Calculated properties

DSH run on thorutite (thorium titanate) finished: calculated electronic band gap = 5.9 eV
HSE06 run on ordered Hg0.5Zn0.5S0.75Se0.25 (space group Cm), neutral S_i, 32 atoms per supercell finished: displacement d_max of the most displaced host atom = 1.091 angstrom
HSE06 run on Cd2OS (space group P3m1), N_O, doped with 25% nitrogen finished: calculated largest energy gap near the Fermi level = 0.709 eV, calculated occupied-unoccupied gap = 0.000 eV
PBEsol+SOC run on WNi4 (space group I4/m) finished: DOS near EF (about ±0.4 eV) = 1.000 states/eV per atom
r²SCAN run on Sr3Sn2O7 (space group Cmcm), Br_O (site 1 of 4), 1 out of 28 finished: calculated largest energy gap near the Fermi level = 2.483 eV, calculated occupied-unoccupied gap = 0.000 eV
r²SCAN run on Sn6Ge3Si (space group Cm) finished: DOS near EF (about ±0.4 eV) = 0.102 states/eV per atom
PBEsol run on Rb3Ag3As2 (space group R-3m) (remark: doubtful) finished: static dielectric constant ε0 = 13
PBEsol run on MnSnSb2O8 (space group Cmmm) (remark: not the ground state) finished: K0 = 171 GPa
HSE06 run on TiNiSi (10-10) surface (space group P-62m), 10.5 Å thick film finished: calculated electronic band gap = 0.0 eV
PET-OMAD-S (machine-learned potential) run on Mg2ZrRh (space group C2/m), neutral v_Zr, 32-atom simulation cell, with respect to the elemental phases finished: defect formation enthalpy ΔHf = 2.0 eV
r²SCAN run on Ti2GaC (space group R-3m), neutral C vacancy, 28-atom cell finished: mean outward NN displacement Δr around the defect = 0.067 angstrom, displacement d_max of the most displaced host atom = 0.067 angstrom
r²SCAN run on Al3B2P3As2 (space group R3m), neutral As_Al (next to 3 As and 1 P), 70 atoms per supercell finished: mean outward NN displacement Δr around the defect = 0.144 angstrom, displacement d_max of the most displaced host atom = 0.424 angstrom
PBEsol run on tricalcium divanadate (space group R-3m) finished: heat of formation = -2.9 eV per atom [expt.: Ca3V2O8 (R3c): formation enthalpy = -3777.9 kJ/mol, or -3.012 eV/atom (298 K)]
PBEsol+DMFT run on Ti2V2GaS8 (space group Imm2), Sn_Ti, 1 out of 4 finished: maximum long-time d-shell magnetic moment in the paramagnetic phase = 1.677 μ_B, largest instantaneous d-shell magnetic moment = 2.288 μ_B
r²SCAN+SOC run on Nb2Co2In (space group P4/mbm) finished: DOS near EF (about ±0.2 eV) = 0.704 states/eV per atom
PBEsol run on WFe2Ni (100) surface (space group I-4m2), 3.6 Å thick film finished: γ_surf = 3.3 J/m2